When the recoil ejection of Al from the surface of initially bare Al(110), then modified (added Cl: 6.7 per nm²) (kick along the outward normal to the Al atom, which has 7 Al-Al and 2 Al-Cl bonds to the surface and lies 2.08 Å below the highest atom, 0.90 nm² cell at 0 K, one trajectory after a recoil of 8.192 eV, the departing fragment being the kicked atoms with any ligands that hung on them, less any that have broken away) is calculated with r2SCAN molecular dynamics, the restoring force on the departing fragment at 7.15 fs is 3.88 eV/Å, the restoring force on the departing fragment at 15.41 fs is 7.84 eV/Å, the restoring force on the departing fragment at 28.81 fs is 3.48 eV/Å, the restoring force on the departing fragment at 56.86 fs is -0.01 eV/Å, the restoring force on the departing fragment at 92.4 fs is -0.38 eV/Å and the restoring force on the departing fragment at 119.67 fs is -0.30 eV/Å.

When the recoil ejection of Al from the surface of α-Al2O3(0001) surface with 15.3 nm⁻² bridging OH groups (kick along the outward normal to the Al atom, which has 6 Al-O bonds to the surface and lies 1.76 Å below the highest atom, 1.37 nm² cell at 0 K, one trajectory after a recoil of 8.111 eV, the departing fragment being the kicked atoms with any ligands that hung on them, less any that have broken away) is calculated with r2SCAN molecular dynamics (remark: may be off, as the trajectory didn't conserve energy well), the restoring force on the departing fragment at 7.47 fs is 7.46 eV/Å, the restoring force on the departing fragment at 17.02 fs is 3.72 eV/Å, the restoring force on the departing fragment at 30.7 fs is 2.67 eV/Å, the restoring force on the departing fragment at 54.94 fs is 0.02 eV/Å, the restoring force on the departing fragment at 96.93 fs is -0.40 eV/Å and the restoring force on the departing fragment at 127.67 fs is -2.17 eV/Å.